GGA-PBEsol predicts that Co2Ru4Ni6Cu3 (space group No. 12) (uniaxial strain ∥ [010]: -1.5%) has a net moment of 0.24 μB per atom.
PET-OMAD-S (machine-learned potential) predicts that VGe2 (space group No. 70) has a volume of 14.2 Å³ per atom.
r²SCAN gives YbPt (space group Pm-3m) (+2.4% biaxial strain in the (111) plane) an energy relative to the unstrained cell of 11.25 meV/atom and a mean in-plane stress, positive in tension of 3.508 GPa.
r2SCAN+D3(BJ) predicts that SbNO2F6 (space group No. 65) has a density of 3.625 g/cm³.
GGA-PBEsol predicts that Sr5Bi2OTe (space group No. 123) has an elastic constant C13 of 19.05 GPa, an elastic constant C33 of 74.62 GPa, an elastic constant C44 of 17.90 GPa, a Poisson's ratio (Hill average) of 0.242, a longitudinal speed of sound in a polycrystal of 3.556 km/s and a transverse speed of sound in a polycrystal of 2.074 km/s.
GGA-PBEsol predicts that Ir7In (space group No. 225) has a shear modulus (Hill average) of 179.1 GPa, a Young's modulus (Hill average) of 456.4 GPa, an elastic constant C11 of 516.9 GPa, an elastic constant C12 of 246.8 GPa, an elastic constant C44 of 216.3 GPa and a Poisson's ratio (Hill average) of 0.274.
mBEEF predicts that VAg3 (space group No. 139) (remark: not the ground state) has a net moment of 0.73 μB per atom.
HSE06 gives CdSnCl6 (space group No. 148) (using the CdRhCl6 cell parameters) an onset of strong absorption (10 per μm) of 4.250 eV, a reflectance at 589 nm of 11.33 %, a refractive index at 589 nm of 2.015, an extinction coefficient at 589 nm of 0.000, a refractive index at 193 nm of 2.316 and an extinction coefficient at 193 nm of 0.450.
SCAN predicts that Ga2B4N5P (space group P3m1) (on the lattice of Al2B4N5P) (remark: doubtful) has a density of states within about 0.4 eV of the Fermi level of 0.189 states/eV per atom.
LDA predicts that GeClI (space group No. 62) (remark: doubtful: it includes the strain energy of another functional's geometry) has an energy of formation of -0.79 eV per atom.
HSE06+D3 gives C6H2B2Cl2Se4 (space group P-1) (at 2 GPa) a lattice constant a of 3.925 Å, a lattice constant b of 7.059 Å, a lattice constant c of 10.04 Å, a density of 2.954 g/cm³ and a mean distance to the nearest neighbour of 1.521 Å.
PET-OMat-S (machine-learned potential) gives CrNi2Al (space group No. 225) an energy of formation of -0.25 eV per atom.
r²SCAN predicts that HfMo5 (space group Cmmm) has a volume of 16.3 Å³ per atom.
LDA gives BaMn2O8 (space group P-3m1) (remark: doubtful: it includes the strain energy of another functional's geometry) an energy of formation of -1.87 eV per atom.
evGW0@r2SCAN predicts that In2CaF4 (space group No. 139) has a calculated band gap of 2.52 eV.
r2SCAN+D3(BJ) predicts that In2S2Se (space group R-3m) has a hole mass (harmonic mean over directions) of 0.722 m_e, a shear modulus (Hill average) of 23.44 GPa, a Young's modulus (Hill average) of 58.91 GPa, an elastic constant C11 of 120.6 GPa and an elastic constant C12 of 43.04 GPa.